Simulation summary

At the r2SCAN+rVV10 level, one N2 molecule in a-LaAlO3 (site of lowest insertion energy in one supercell, nearest atom of the unperturbed glass 2.17 Å from its center, tightest contact N–O 2.69 Å) (remark: not checked against measurements; a learned potential made the glass; bonds of the glass change; counted from a lower form of the glass) shows an E(host + dissolved gas) − E(host) − E(free gas) of 0.36 eV and a zero-point energy correction to the solution energy of 0.05 eV.
At the RPBE on rescaled r2SCAN geometries level, the V_W–Br complex in WC (space group P-6m2, No. 187) (Br adjacent to 6 C and 2 W, including the cost of creating the W vacancy, relative to gas-phase Br2 and pure tungsten) (remark: not checked against measurements) shows a heat of solution without zero-point correction of 9.33 eV and a solution energy including r2SCAN zero-point energy of 9.34 eV.
At the PBEsol on r2SCAN geometries level, La on Al's site in Ru2Al3 (space group I4/mmm) (the lowest of the inequivalent sites, rich limits set by the pure elements or spontaneous vacancies, ignoring other compounds) (remark: not checked against measurements) shows a solution energy of La under Ru-rich conditions, relative to bulk La of 1.89 eV and a solution energy of La under Al-rich conditions, relative to bulk La of 3.00 eV.
According to PBEsol on r2SCAN geometries, rhodium interstitial in amorphous Nb2O5 (defect charge 0, energetically preferred site of each cell, arithmetic mean over cells) (remark: not checked against measurements; a learned potential made the glass; an electronic state is unsure; the glass settled further in some cells) has an E_sol (ref. bulk Rh) of 2.21 eV and a solution energy relative to an isolated Rh atom of -4.46 eV.
According to RPBE on r2SCAN geometries, a La_Ti center in TiSi (space group Pnma, No. 62) (remark: not checked against measurements) has a dissolution energy of La with elemental bulk La and Ti as reference states of 2.91 eV.
At the optB86b-vdW on r2SCAN geometries level, a W_Ti center in AlTi2C (space group P6_3/mmc, No. 194) (remark: not checked against measurements) shows a dissolution energy of W with elemental bulk W and Ti as reference states of 0.66 eV.
At the RPBE on r2SCAN geometries level, a Si_C center in AlTa2C (space group P6_3/mmc, No. 194) (remark: not checked against measurements) shows a defect formation energy of dissolved Si, carbon chemical potential from diamond, Si from its bulk of 3.88 eV.
According to r2SCAN+rVV10 on rescaled r2SCAN geometries, N trapped at a vacancy of C in Mo2C (space group Pbcn) (N next to 6 Mo, including the vacancy's formation, N taken from NH3 with release of H2, removed C referred to the pure element) (remark: not checked against measurements) has a heat of solution without zero-point correction of 0.46 eV and a solution energy including r2SCAN zero-point energy of 0.03 eV.
At the DFT (r2SCAN) level, interstitial Os in HfN (space group Fm-3m) (remark: not checked against measurements; it pushes an atom of N off its site) shows a dissolution energy of Os, referenced to bulk Os of 10.32 eV.
At the RPBE on r2SCAN geometries level, a Ca_Ti center in Ti (space group P6_3/mmc, No. 194) (remark: not checked against measurements) shows a dissolution energy of Ca, referenced to bulk Ca of 2.04 eV.
According to HSE06 on r2SCAN geometries, calcium interstitial in amorphous Si2N2O (defect charge 0, energetically preferred site of each cell, arithmetic mean over cells) (remark: not checked against measurements; a learned potential made the glass; the guest binds to a flaw of the glass in some cells; the glass settled further in some cells) has a solution energy relative to an isolated Ca atom of -3.98 eV.
At the RPBE level, a Cl_i center in Fe (space group Im-3m, No. 229) (ferromagnetic, lowest-energy site, Cl coordinated by 6 Fe, referenced to HCl with H2 released) (remark: not checked against measurements; the small cell strains the interstitial, raising its energy) shows a heat of solution without zero-point correction of 5.68 eV and an E_sol (with ZPE) of 5.70 eV.
At the DFT (r2SCAN) level, Ni on Al's site in OsAl (space group Pm-3m) (remark: not checked against measurements) shows a dissolution energy of Ni with elemental bulk Ni and Al as reference states of 1.52 eV.
According to RPBE on r2SCAN geometries, a Nb_Ni center in Ni3Si (space group Pm-3m, No. 221) (remark: not checked against measurements) has a dissolution energy of Nb with elemental bulk Nb and Ni as reference states of 1.01 eV.
At the DFT (r2SCAN) level, an extra Be atom in amorphous TiSi (relaxed from the largest voids, mean over sites) (remark: not checked against measurements; a learned potential made the glass) shows an E_sol (ref. bulk Be) of -0.02 eV.
According to PBEsol on r2SCAN geometries, an Y_Ta center in TaN (space group P-6m2, No. 187) (Δμ_i ≤ 0 and vacancy E_f ≥ 0 as the only bounds on the rich limits, no limits from other compounds) (remark: not checked against measurements) has a solution energy of Y under Ta-rich conditions, relative to bulk Y of 1.55 eV and a solution energy of Y under N-rich conditions, relative to bulk Y of -1.11 eV.
At the PBEsol on r2SCAN geometries level, a Mg_V center in VN (space group P-6m2, No. 187) (Δμ_i ≤ 0 and vacancy E_f ≥ 0 as the only bounds on the rich limits, no limits from other compounds) (remark: not checked against measurements; a structure wasn't relaxed in its final electronic state) shows a solution energy of Mg under V-rich conditions, relative to bulk Mg of 3.38 eV and a solution energy of Mg under N-rich conditions, relative to bulk Mg of 0.62 eV.
According to optB86b-vdW on r2SCAN geometries, a Hf_Mo center in Mo3Si (space group Pm-3n, No. 223) (remark: not checked against measurements) has a dissolution energy of Hf with elemental bulk Hf and Mo as reference states of -0.13 eV.
At the RPBE on r2SCAN geometries level, a Be_Al center in AlV2C (space group P6_3/mmc, No. 194) (remark: not checked against measurements) shows a dissolution energy of Be with elemental bulk Be and Al as reference states of 0.95 eV.
According to PBE0-D3(BJ) on r2SCAN+rVV10 geometries, one triplet O2 molecule in a-Nb2O5 (lowest-energy site in one cell, centered 2.87 Å from the nearest atom of the pristine glass, shortest O–O contact 2.92 Å) (remark: not checked against measurements; a learned potential made the glass; the search can miss sites where the gas takes an electron or reacts) has an E(host + dissolved gas) − E(host) − E(free gas) of -0.17 eV.
At the optB86b-vdW on r2SCAN geometries level, a W_Hf center in HfB2 (space group P6/mmm, No. 191) (remark: not checked against measurements; may not be converged with the cell's size) shows a dissolution energy of W with elemental bulk W and Hf as reference states of 2.77 eV.
At the RPBE on r2SCAN geometries level, Co on Al's site in NbAl3 (space group I4/mmm) (the lowest of the inequivalent sites) (remark: not checked against measurements) shows a dissolution energy of Co with elemental bulk Co and Al as reference states of 1.02 eV.
According to PBEsol on r2SCAN geometries, an extra Ni atom in amorphous La2Si2O7 (charge +2, Fermi level at mid-gap, mean over cells' lowest sites) (remark: not checked against measurements; a learned potential made the glass; an electronic state is unsure; the glass settled further in some cells) has an E_sol (ref. bulk Ni) of 1.70 eV and a solution energy relative to an isolated Ni atom of -3.76 eV.
According to r2SCAN+rVV10 on rescaled r2SCAN geometries, the V_C–I complex in TaC (space group Fm-3m, No. 225) (I adjacent to 6 Ta and 12 C, including the cost of creating the vacancy, HI as I source with H2 as by-product, elemental reservoir for the removed C) (remark: not checked against measurements; the small cell strains the trapped impurity, raising its energy) has a heat of solution without zero-point correction of 9.30 eV and a solution energy including r2SCAN zero-point energy of 9.33 eV.